Calculations on Zn4MgTe5 [#156] with r2SCAN+rVV10 yield an elastic constant (C11) of 78.8 GPa, an elastic constant (C12) of 36.3 GPa, an elastic constant (C13) of 27.5 GPa, an elastic constant (C33) of 97.0 GPa, an elastic constant (C44) of 16.4 GPa and an elastic constant (C14) of 0.3 GPa. Calculations on InLaGeS4 [#4] with r2SCAN+rVV10 yield an elastic constant (C44) of 10.6 GPa, an elastic constant (C55) of 16.7 GPa, an elastic constant (C66) of 13.7 GPa, an elastic constant (C15) of -11.7 GPa, an elastic constant (C25) of 0.4 GPa and an elastic constant (C35) of 3.2 GPa. With r2SCAN+rVV10, we obtain for SrMg2Sb2 [P-3m1] an elastic constant (C11) of 84.7 GPa, an elastic constant (C12) of 26.1 GPa, an elastic constant (C13) of 22.3 GPa, an elastic constant (C33) of 74.6 GPa, an elastic constant (C44) of 31.9 GPa and an elastic constant (C14) of 6.0 GPa. Calculations on ScAlB4 [Cmmm] with DFT-r2SCAN yield an elastic constant (C44) of 94.7 GPa, an elastic constant (C55) of 88.1 GPa and an elastic constant (C66) of 223 GPa.